Calculated properties

formula; space group; system; method; remark; substitution energy [eV]
Zn5S4Se; I-4; Hg substituting for Zn (next to 4 S), 1 in 15; r2SCAN; doubtful: it includes the strain energy of another functional's geometry; 1.64
Al3 In1 O6; R3; substitutional tin on the aluminum site (SnAl) (site 1 of 3), substitution level 1/12; PBEsol; doubtful; 6.02
Al2 Ga2 O8 Si1; C2/m; substitutional germanium on the gallium site (GeGa), substitution level 1/4; PBE; -; 2.71
vacancy-ordered double perovskite Rb2TeBr6; Fm-3m; Cs substituting for Rb, 1 in 8; r²SCAN+D4; doubtful: it includes the strain energy of another functional's geometry; -0.26
Al2NP; R3m; S substituting for P, 1 in 7; PBEsol; doubtful; -1.10
2H-MoS2; P63/mmc; As substituting for S, under +0.75% of biaxial strain in the (0001) plane, 1 in 16; SevenNet-l3i5+D3(BJ) (machine-learned potential); -; 1.45
barium calcium tungsten oxide; I4/m; substitutional potassium on the barium site (KBa), substitution level 1/6; r²SCAN+rVV10; -; 4.82
Ga4PN3; P-43m; Se substituting for P, 1 in 4; PET-MAD-S 1.6 (machine-learned potential); -; 0.02
Mo2 Re1 S8 Ta1; Pmm2; substitutional nitrogen on the sulfur site (NS) (next to 1 Mo and 2 Ta), substitution level 1/16; rev-vdW-DF2; -; 1.36
As4 Ga5 P1; Cm; substitutional mercury on the gallium site (HgGa) (site 3 of 5), substitution level 1/15; PET-OMat-S (machine-learned potential); -; 1.35
Ge2 N4 Si1; Cc; substitutional indium on the germanium site (InGe) (site 1 of 2), substitution level 1/8; PET-OMat-S (machine-learned potential); -; 2.15
In2ScGaO6; R3; Sn substituting for In (site 2 of 2), 1 in 8; r²SCAN+rVV10; doubtful: it includes the strain energy of another functional's geometry; 1.60
Co1 Ni1 Pt1; P3m1; substitutional copper on the platinum site (CuPt), substitution level 1/9; r2SCAN; doubtful: it includes the strain energy of another functional's geometry; 0.24
Al2 As3 Ga2 Sb1; C2; substitutional zinc on the aluminum site (ZnAl) (next to 4 As), substitution level 1/12; r2SCAN; doubtful: it includes the strain energy of another functional's geometry; 0.91
fcc copper; -; substitutional magnesium (MgCu), substitution level 1/27; LDA; doubtful: it includes the strain energy of another functional's geometry; -0.06
Cd4 Hg2 S5 Se1; Cm; substitutional tellurium on the sulfur site (TeS) (site 1 of 5), substitution level 1/15; AM05; doubtful: it includes the strain energy of another functional's geometry; 0.43
manganomanganic oxide; I41/amd; substitutional cadmium on the manganese site (CdMn) (site 1 of 2), substitution level 1/12; revPBE; not the ground state; 0.86
Hf3SnO8; Immm; Bi substituting for Hf (site 1 of 2), 1 in 6; PBEsol; -; 8.34
rock-salt SnSb; Fm-3m; Bi substituting for Sn, 1 in 16; PBEsol; doubtful; 0.12
MgY2S4; I41/amd; Ti substituting for Y, 1 in 8; PBEsol; -; 2.29
Al1 As1 Ga1 In2 Sb3; P1; substitutional mercury on the indium site (HgIn) (next to 1 As and 3 Sb), substitution level 1/8; r2SCAN; -; 1.09
hafnium(IV) selenide; P-3m1; substitutional zirconium on the hafnium site (ZrHf), biaxial ε∥ = -1.5% on (0001), doping level 1/9; rev-vdW-DF2; doubtful: it includes the strain energy of another functional's geometry; 0.07
chalcopyrite copper aluminium ditelluride; -; substitutional zinc on the aluminum site (ZnAl), substitution level 1/8; PBE; -; 0.38
C1 N3 Zr4; P2/m; substitutional selenium on the nitrogen site (SeN) (site 1 of 3), substitution level 1/12; r2SCAN; -; 3.56